With r2SCAN with HSE06 band edges, we obtain for a N<sub>i</sub> center in GaAl<sub>3</sub>N<sub>4</sub> (Pm, #6) (in the growth limit that most favours this defect) a formation energy at the VBM for charge state +2 of 3.02 eV, a formation energy at the VBM for charge state 0 of 5.73 eV, a formation energy at the VBM for charge state -1 of 8.53 eV and a formation energy at the VBM for charge state -3 of 18.76 eV.